formula  symmetry  case  method  result
cubic K2LiGaF6  Fm-3m, no. 225  temperature: 300  Boltzmann equation in r²SCAN  mean lattice thermal conductivity in r2SCAN at 300 K 2.35 W/(m K); lattice thermal conductivity in its worst direction at 300 K by the Boltzmann equation in r2SCAN 2.35 W/(m K); ratio of the best direction's lattice thermal conductivity to the worst's at 300 K by the Boltzmann equation in r2SCAN 1.00; mean width of the phonons, as a share of their frequency, at 300 K by the Boltzmann equation in r2SCAN 5.14 %; share of the lattice thermal conductivity that is tunnelling between modes at 300 K by the Boltzmann equation in r2SCAN 17.13 %
triclinic Li7TaO6  P1, no. 1  temperature: 300  Boltzmann equation in r²SCAN  mean lattice thermal conductivity in r2SCAN at 300 K 3.21 W/(m K); lattice thermal conductivity in its worst direction at 300 K by the Boltzmann equation in r2SCAN 2.80 W/(m K); ratio of the best direction's lattice thermal conductivity to the worst's at 300 K by the Boltzmann equation in r2SCAN 1.25; mean width of the phonons, as a share of their frequency, at 300 K by the Boltzmann equation in r2SCAN 5.22 %; share of the lattice thermal conductivity that is tunnelling between modes at 300 K by the Boltzmann equation in r2SCAN 24.21 %
Ti(CO3)2  Pa-3  temperature: 300  Boltzmann equation in r²SCAN  mean lattice thermal conductivity in r2SCAN at 300 K 1.35 W/(m K); lattice thermal conductivity in its worst direction at 300 K by the Boltzmann equation in r2SCAN 1.35 W/(m K); ratio of the best direction's lattice thermal conductivity to the worst's at 300 K by the Boltzmann equation in r2SCAN 1.00; mean width of the phonons, as a share of their frequency, at 300 K by the Boltzmann equation in r2SCAN 6.66 %; share of the lattice thermal conductivity that is tunnelling between modes at 300 K by the Boltzmann equation in r2SCAN 46.75 %
orthorhombic Ga3SiCN3  Pmn2_1, no. 31  temperature: 300  Boltzmann equation in r²SCAN  mean lattice thermal conductivity in r2SCAN at 300 K 125.71 W/(m K); lattice thermal conductivity in its worst direction at 300 K by the Boltzmann equation in r2SCAN 104.26 W/(m K); ratio of the best direction's lattice thermal conductivity to the worst's at 300 K by the Boltzmann equation in r2SCAN 1.43; mean width of the phonons, as a share of their frequency, at 300 K by the Boltzmann equation in r2SCAN 0.23 %; share of the lattice thermal conductivity that is tunnelling between modes at 300 K by the Boltzmann equation in r2SCAN 0.14 %
rhombohedral La3YO6  R-3, no. 148  temperature: 300  Boltzmann equation in r²SCAN  mean lattice thermal conductivity in r2SCAN at 300 K 7.22 W/(m K); lattice thermal conductivity in its worst direction at 300 K by the Boltzmann equation in r2SCAN 6.52 W/(m K); ratio of the best direction's lattice thermal conductivity to the worst's at 300 K by the Boltzmann equation in r2SCAN 1.16; mean width of the phonons, as a share of their frequency, at 300 K by the Boltzmann equation in r2SCAN 2.18 %; share of the lattice thermal conductivity that is tunnelling between modes at 300 K by the Boltzmann equation in r2SCAN 5.88 %
orthorhombic MgZn2BeO4  Pmn2_1, no. 31  temperature: 300  Boltzmann equation in r²SCAN  mean lattice thermal conductivity in r2SCAN at 300 K 21.5 W/(m K); lattice thermal conductivity in its worst direction at 300 K by the Boltzmann equation in r2SCAN 18.95 W/(m K); ratio of the best direction's lattice thermal conductivity to the worst's at 300 K by the Boltzmann equation in r2SCAN 1.24; mean width of the phonons, as a share of their frequency, at 300 K by the Boltzmann equation in r2SCAN 0.80 %; share of the lattice thermal conductivity that is tunnelling between modes at 300 K by the Boltzmann equation in r2SCAN 1.00 %
tetragonal MgHg2CdTe4  I-4, no. 82  temperature: 300  Boltzmann equation in r²SCAN  mean lattice thermal conductivity in r2SCAN at 300 K 0.712 W/(m K); lattice thermal conductivity in its worst direction at 300 K by the Boltzmann equation in r2SCAN 0.69 W/(m K); ratio of the best direction's lattice thermal conductivity to the worst's at 300 K by the Boltzmann equation in r2SCAN 1.10; mean width of the phonons, as a share of their frequency, at 300 K by the Boltzmann equation in r2SCAN 5.98 %; share of the lattice thermal conductivity that is tunnelling between modes at 300 K by the Boltzmann equation in r2SCAN 11.56 %
orthorhombic Lu2WO6  P2_12_12_1, no. 19  temperature: 300  Boltzmann equation in r²SCAN  mean lattice thermal conductivity in r2SCAN at 300 K 3.09 W/(m K); lattice thermal conductivity in its worst direction at 300 K by the Boltzmann equation in r2SCAN 3.01 W/(m K); ratio of the best direction's lattice thermal conductivity to the worst's at 300 K by the Boltzmann equation in r2SCAN 1.04; mean width of the phonons, as a share of their frequency, in r2SCAN at 300 K 2.5 %; share of the lattice thermal conductivity that is tunnelling between modes at 300 K by the Boltzmann equation in r2SCAN 13.27 %